Computed values

[DFT-r2SCAN] Ca2FeO4 (#64) (remark: the magnetic order is undecided): magnetic moment per atom = 0.53 μ_B/atom
[DFT-r2SCAN] Ir2Si3 (#12): magnetic moment per atom = 0.00 μ_B/atom
[r2SCAN+rVV10] MoN2Sn (#11): magnetic moment per atom = 0.00 μ_B/atom
[r2SCAN+rVV10] Br32Cd17 (#166): magnetic moment per atom = 0.00 μ_B/atom
[DFT-r2SCAN] CaAl2O4 (R-3m): magnetic moment per atom = 0.00 μ_B/atom
[DFT-r2SCAN] C6MnTi12 (#148) (remark: the magnetic order is undecided): magnetic moment per atom = 0.18 μ_B/atom
[r2SCAN+rVV10] AlInSe2 (#15): magnetic moment per atom = 0.00 μ_B/atom
[r2SCAN+U] O6SiV2 (#11): magnetic moment per atom = 0.00 μ_B/atom
[DFT-r2SCAN] TlIn3S5 (C2/m): magnetic moment per atom = 0.00 μ_B/atom
[r2SCAN+rVV10] As4In5P (#87): magnetic moment per atom = 0.00 μ_B/atom
[DFT-r2SCAN] HfRhV6 (#6): magnetic moment per atom = 0.01 μ_B/atom
[DFT-r2SCAN] Ba2Fe3IrAs4 (P2): magnetic moment per atom = 0.23 μ_B/atom
[r2SCAN+rVV10] Bi2TeS2 (Pnma): magnetic moment per atom = 0.00 μ_B/atom
[DFT-r2SCAN] B4C3Re2W3 (#160): magnetic moment per atom = 0.00 μ_B/atom
[DFT-r2SCAN] Cu2VZn (#44): magnetic moment per atom = 0.00 μ_B/atom
[DFT-r2SCAN] Au2IrO3 (Pm) (remark: the magnetic order is undecided): magnetic moment per atom = 0.01 μ_B/atom
[DFT-PBEsol] CrGe4Mo (#22): magnetic moment per atom = 0.00 μ_B/atom
[r2SCAN+rVV10] CaMnS2 (#15): magnetic moment per atom = 0.00 μ_B/atom
[DFT-r2SCAN] Fe2S4Ti (#164) (remark: the magnetic order is undecided): magnetic moment per atom = 0.00 μ_B/atom
[DFT-HSE06] MnO5SiV (#9): magnetic moment per atom = 0.00 μ_B/atom
[r2SCAN+rVV10] Ga2SiTe5 (#164): magnetic moment per atom = 0.00 μ_B/atom
[r2SCAN+rVV10] GeIn4Sb2Te (#121): magnetic moment per atom = 0.00 μ_B/atom
[DFT-r2SCAN] PtGa2 (P-62m): magnetic moment per atom = 0.00 μ_B/atom
[r2SCAN+rVV10] As2GeHf (#166): magnetic moment per atom = 0.00 μ_B/atom
[DFT-r2SCAN] CuO6W2 (#2): magnetic moment per atom = 0.00 μ_B/atom
[r2SCAN+rVV10] half-Heusler HfOsTe: magnetic moment per atom = 0.00 μ_B/atom
[DFT-r2SCAN] Ge3Nb (#136): magnetic moment per atom = 0.00 μ_B/atom
[DFT-r2SCAN] AlAu2 (#62): magnetic moment per atom = 0.00 μ_B/atom
[r2SCAN+U] CdCl2-type nickel(IV) oxide: magnetic moment per atom = 0.00 μ_B/atom
[r2SCAN+rVV10] PbCrO4 (I41/amd): magnetic moment per atom = 0.00 μ_B/atom
[DFT-r2SCAN] HfTi7 (#229): magnetic moment per atom = 0.00 μ_B/atom
[DFT-PBEsol] Pd2TiZn (#225): magnetic moment per atom = 0.00 μ_B/atom